{"formula": "the gas-phase dissociative electron attachment e⁻ + ZnCl2(NCMe) → ZnCl(NCMe)⁻ (as loosely held pieces) + Cl", "case": "NCMe: acetonitrile", "xc": "CCSD(T)//ωB97X-D3(BJ)", "remark": "not checked against measurements", "thermochemical threshold energy at 0 K [eV]": 2.47}
{"formula": "Pmc21 MgZnO₂ doped with 2.6×10^21 cm^-3 In on Zn sites (12.5% substitution)", "case": "periodically doped ordered alloy, neutral impurities, r2SCAN cell parameters from before doping, excluding SOC", "xc": "r2SCAN", "remark": "not checked against measurements", "dopant scattering potential for electrons (rms matrix element times cell volume, between states 0.96 Å⁻¹ apart and 1.88 eV from the band edge) [eV Å³]": 120}
{"formula": "monoclinic ZrO₂", "sg": "#14", "case": "Se dopant on an O site, on O bonded to 3 Zr at 2.09 Å on average, magnetization 0 μB per cell at charge +4 and 1 μB per cell at charge +3, not the lowest-energy form at charge +4", "xc": "HISS", "remark": "it has rearranged away from the named sites; one charge is never the lowest (negative U); this method missed its lab check", "transition level above valence band (+4/+3) [eV]": 2.73, "transition level below conduction band (+4/+3) [eV]": 3.41}
{"formula": "bare Al(111) surface", "case": "ordered monolayer of the alcohol C8H18O (R-OH → RO* + ½ H2, R = octyl), molecular coverage 4.15 nm⁻², 2 per periodic cell", "xc": "BEEF-vdW on rev-vdW-DF2 geometries", "remark": "this kind of calculation missed its lab check; such changes were mostly too negative; a thicker slab binds a little more weakly", "change in work function on coating [eV]": -1.46}
{"formula": "wurtzite AlN", "sg": "P63mc", "case": "Y on Al's site next to a vacancy of Al, charge -1, spin 1, about Cs symmetry, nucleus: Al with 4 N at 1.87 to 1.89 Å, 1.88 Å from the atom with the most spin, mean of 2 alike", "xc": "r2SCAN on HSE06 geometries", "remark": "the sign means little, as η is near 1", "quadrupole coupling eQVzz/h of ²⁷Al [MHz]": 2.97}
{"formula": "a Si vacancy near the interface of SiO2 on Si0.5Ge0.5(001) strained to Si", "case": "2.2 Å into the Si0.5Ge0.5 from interface 1, at a site bonded to 2 Ge + 2 Si, Fermi level at the VBM of Si0.5Ge0.5, against Si", "xc": "HISS", "remark": "one site in one model; not converged with the cell's size; not checked against measurements", "formation energy (charge 0) [eV]": 2.32}
{"formula": "CoO(s)", "sg": "Fm-3m", "case": "etch reaction CoO(s) + 2 HCl(g) + 2 CO(g) → CoCl2(CO)2(g) + H2O(g)", "xc": "r2SCAN+rVV10", "remark": "another spin state is close in energy", "overall reaction energy per atom removed [eV]": -1.20}
{"formula": "α-cristobalite SiO2(101) with 4.9 single silanols per nm²", "case": "band of the bend of OH bonded to Si (mixed with the Si-O stretch of OH bonded to Si; motion of the slab's own bonds; 3 modes per cell) at the reacting site after the step O-SiMe3* + HfCl4 → O-HfCl3* + SiMe3Cl (earlier: SiMe3(NMe2) binds at O-H and loses NMe2 as HNMe2), 1.6 nm² cell", "xc": "PBEsol", "remark": "not checked against measurements; the product may have lower forms; less sure, as it couples to atoms that were held", "infrared intensity (per cell, field normal to the surface) [km/mol]": 110}
{"formula": "rhombohedral LaAlO3", "sg": "R-3c", "case": "Cr on Al's site, in its lowest form at each charge", "xc": "DD-r2SCAN", "remark": "rough, as the host's stress is far from linear; the supercell may bias an open shell's anisotropy; not checked against measurements", "slope of the formation energy with tensile biaxial strain in the (001) plane (charge +1, Fermi level at the valence band top) [meV/%]": -42, "slope of the formation energy with tensile strain under uniaxial stress along [100] (charge +1, Fermi level at the valence band top, minimum over orientations) [meV/%]": -15, "slope of the formation energy with tensile strain under uniaxial stress along [100] (charge +1, Fermi level at the valence band top, maximum over orientations) [meV/%]": -3}
{"formula": "gas-phase oxidative addition Ir(EtCp) + SiHCl3 → IrH(SiCl3)(EtCp)", "xc": "ωB97X-D3(BJ)", "Hirshfeld charge on the Ir in the first reactant [e]": 0.04, "Si-H distance (reacting bond in the second reactant) [Å]": 1.47, "Si-H Mayer bond order (reacting bond in the second reactant)": 0.94, "Hirshfeld charge on the Si in the second reactant [e]": 0.35}
{"formula": "gallium zinc oxide (amorphous, 1 Ga per 1 Zn)", "case": "H atom (neighbours Ga at 1.69 Å (which has 3 O), Zn at 1.83 Å (4 O); nearest O at 2.60 and 2.81 Å) at an O vacancy holding one H (charge 0; as H on metal; the missing O was bonded to 1 Ga and 2 Zn; nearest metals Ga at 1.7 Å, Zn at 2.0 Å, Zn at 2.1 Å, Ga at 2.9 Å and Zn at 3.3 Å)", "xc": "r2SCAN", "remark": "not checked against measurements; a learned potential made the glass; it may ionize in a larger cell; this form is never the stable one in HSE06", "isotropic ¹H hyperfine coupling [MHz]": 115, "principal ¹H hyperfine value (smallest in size) [MHz]": 112, "principal ¹H hyperfine value (middle in size) [MHz]": 113, "principal ¹H hyperfine value (largest in size) [MHz]": 119}
{"formula": "gallium zinc oxide (amorphous, 5 Ga per 1 Zn)", "case": "Ga atom (bonded to 4 O and 1 H; to 4 O without the defect; 1.76 Å from the defect) at an O vacancy with one H 4.0 Å away (charge +1; as H on metal; the missing O was bonded to 3 Ga; the metals nearest to the vacant site are Ga at 1.7 Å, Ga at 2.1 Å, Ga at 2.4 Å, Ga at 3.0 Å and Ga at 3.4 Å)", "xc": "r2SCAN", "remark": "such values missed their lab check; a learned potential made the glass; includes a lasting rearrangement of the glass", "quadrupole coupling C_Q of ⁷¹Ga [MHz]": 21.8, "field-gradient asymmetry η": 0.45}
{"formula": "4H-SiC", "case": "B dopant on a C site next to a Si vacancy defect, hk configuration, Si(h) and C(k) sites, total magnetic moment 2 μ_B for q = -1 and 1 μ_B for q = -2", "xc": "r2SCAN", "remark": "the same atoms are lower as another defect; such values missed their lab check", "emission width at 0 K (hole capture at charge -2) [eV]": 0.36}
{"formula": "Pt", "sg": "Fm-3m", "case": "interstitial Cl at the 1/2⟨110⟩ 60° dislocation, Burgers vector 1/2⟨110⟩, line along ⟨110⟩, glide plane (111), one defect per 8.3 Å of line", "xc": "r2SCAN on PBEsol geometries", "remark": "this method missed its lab check in other metals", "binding energy to the dislocation (positive if they attract) [eV]": 4.20}
{"formula": "missing O atom near the interface of an Al₂SiO₅ film on GaN(0001)", "case": "interface 2: N-polar GaN (000-1) vs. amorphous Al₂SiO₅, site 1.1 Å inside the Al₂SiO₅, bonded to 2 Al + 1 Si", "xc": "HISS", "remark": "one site in one model; a lower structure may be missing; the same calculation in HSE06 missed its lab check", "transition level above valence band of GaN (+2/0) [eV]": 2.85}
{"formula": "CO adsorbed on Al-terminated D023-ZrAl3(110)", "xc": "rev-vdW-DF2", "zero-point energy change on adsorption [eV]": 0.06, "net Bader charge on the adsorbate [e]": -0.71, "work function change on adsorption (one adsorbate per 1.47 nm²) [eV]": 0.16, "highest harmonic wavenumber of the adsorbate [cm-1]": 1805}
{"formula": "amorphous In-Ga-Zn oxide (In:Ga:Zn = 4:2:3)", "case": "O atom (bonded to 2 In, 1 Ga and 1 Zn; 2.54 Å from the defect) at an O vacancy with one H 3.7 Å away (charge -1; as H on metal; the missing O was bonded to 1 In, 1 Ga and 2 Zn; the metals nearest to the vacant site are Zn at 1.6 Å, In at 2.0 Å, In at 2.2 Å, Zn at 2.3 Å and Ga at 3.0 Å)", "xc": "r2SCAN", "remark": "such values missed their lab check; a learned potential made the glass; it may ionize in a larger cell; metals trap two of the electrons, and in HSE06 such forms are almost never as stable as charge +1", "quadrupole coupling C_Q of ¹⁷O [MHz]": 2.57, "field-gradient asymmetry η": 0.59}
{"formula": "gas-phase reaction Mo(CO)5 + SiH(OSiH3)3 → MoH(Si(OSiH3)3)(CO)5", "case": "second reactant: a molecular model of a hydride; surface modeled: silica", "xc": "ωB97M-V//ωB97X-D3(BJ)", "remark": "not checked against measurements; the bond is only partly broken in the product", "reaction enthalpy at 298 K [kJ/mol]": -83.1, "Gibbs energy of reaction at 100 °C and 1 bar [kJ/mol]": -15.9, "Gibbs energy of reaction at 200 °C and 1 bar [kJ/mol]": 2.9, "Gibbs energy of reaction at 300 °C and 1 bar [kJ/mol]": 21.5, "Gibbs energy of reaction at 400 °C and 1 bar [kJ/mol]": 40.1}
{"formula": "amorphous In-Zn oxide (In:Zn = 5:1)", "case": "O atom (bonded to 3 In and 1 Zn; to 2 In and 1 Zn without the defect; 3.65 Å from the defect) at an O vacancy (charge +2; the missing O was bonded to 3 In; nearest metals In at 2.2 Å, In at 2.4 Å, In at 2.7 Å, Zn at 2.9 Å and In at 3.4 Å)", "xc": "LAK on r2SCAN geometries", "remark": "such values missed their lab check; a learned potential made the glass", "quadrupole coupling C_Q of ¹⁷O [MHz]": 3.36}
{"formula": "bare Ir(111) surface", "case": "ordered monolayer of the thiol C10H5F17S (R-SH → RS* + ½ H2, R = 1H,1H,2H,2H-perfluorodecyl), molecular coverage 2.62 nm⁻², 1 per periodic cell", "xc": "rev-vdW-DF2", "remark": "this kind of calculation missed its lab check", "monolayer thickness (from the uncoated surface's top atom to the molecules', not counting H) [Å]": 11.4}
{"formula": "amorphous In-Ga-Zn oxide (In:Ga:Zn = 2:1:2)", "case": "O atom (neighbours Ga at 1.84 Å (which has 4 O), Zn at 1.92 Å (4 O), Zn at 2.04 Å (4 O), Zn at 2.39 Å (4 O); 2.91 Å from the defect) at an O vacancy holding one H (charge -1; as H on metal; the missing O was bonded to 1 In, 1 Ga and 1 Zn; nearest metals Ga at 1.5 Å, Zn at 1.9 Å, In at 2.0 Å, Zn at 3.4 Å and Zn at 3.7 Å)", "xc": "r2SCAN ΔSCF", "remark": "not checked against measurements; a learned potential made the glass; it may ionize in a larger cell; metals trap two of the electrons, and in HSE06 such forms are almost never as stable as charge +1; without the cell's charged background, about 0.2 eV higher per unit of positive charge", "core-level O 1s binding-energy shift (relative to its element's mean in the defect-free film) [eV]": 0.49}
{"formula": "gaseous Ta(SH)2", "case": "name: bis(sulfanyl)tantalum", "xc": "binary-encounter-Bethe (BEB) theory on G0W0 levels//ωB97X-D3(BJ)", "remark": "not checked against measurements; a ground state's spin is unsure", "total electron-impact ionization cross section at 50 eV [Å²]": 14.9, "total electron-impact ionization cross section at 70 eV [Å²]": 14.8, "total electron-impact ionization cross section at 100 eV [Å²]": 13.7, "total electron-impact ionization cross section at 200 eV [Å²]": 10.2, "total electron-impact ionization cross section at 500 eV [Å²]": 5.69, "total electron-impact ionization cross section at 1000 eV [Å²]": 3.38}
{"formula": "NiF₂ (110)", "case": "reaction Ni* + 2 F* + 2 H2(g) → Ni vacancy + NiH2(g) + 2 HF(g) at a top Ni atom (originally bonded to 5 F), 1.20 nm² surface cell", "xc": "r2SCAN+rVV10", "remark": "this method missed its lab check on which materials etch; another spin state is close in energy", "overall reaction energy per atom removed [eV]": 7.59}
{"formula": "Ru(dmpd)2 adsorbed on Ru(0001) precovered with 3.8 NH per nm²", "case": "1.59 nm² cell, dmpd: 2,4-dimethylpentadienyl", "xc": "rev-vdW-DF2", "longest C-H bond length within the adsorbate [Å]": 1.16}